formula & symmetry & case & experimental value & theory & result \\
\hline
Nowotny–Juza lithium zinc phosphide & - & - & - & hybrid DFT (HSE06) & calculated E_g^dir 2.65 eV \\
tin selenide (Sn5Se6) & C2/m & ISPIN = 1 & - & r²SCAN+rVV10 & calculated E_g^dir 0.15 eV \\
lithium bismuth telluride (Li8Bi2Te) & I4/mmm & - & - & hybrid DFT (HSE06) & calculated E_g^dir 1.72 eV \\
alpha-AgGaO2 & R-3m & - & AgGaO2 (β, cristobalite structure, Pna21): band gap 2.18 eV & hybrid DFT (HSE06) & calculated E_g^dir 3.47 eV \\
zirconium vanadium oxide (ZrV3O9) & Cc & - & - & hybrid DFT (HSE06) & calculated E_g^dir 2.15 eV; ρ_calc 2.89 g/cm^3; signed distance to the hull of all other phases (positive above) 40 meV/atom \\
strontium beryllium oxide (SrBe3O4) & P-62c & - & - & hybrid DFT (HSE06) & calculated E_g^dir 5.73 eV; calculated SOC-corrected band gap 5.71 eV \\
indium aluminum nitride (In3AlN4) & Cm & - & - & hybrid DFT (HSE06) & calculated E_g^dir 1.47 eV; ρ_calc 6.31 g/cm^3; signed distance to the hull of all other phases (positive above) 126 meV/atom \\
calcium nickel fluoride (CaNi2F6) & P-31m & - & - & r²SCAN+U & calculated E_g^dir 5.29 eV \\